First-principles data

We ran HSE06 on Cs₄Au₂O in I4̄2m, tetragonal and found that its calculated least direct gap is 1.61 eV.
We ran r2SCAN+rVV10 on half-Heusler ScNiSb and found that its magnetic moment is 0.0 μB/atom.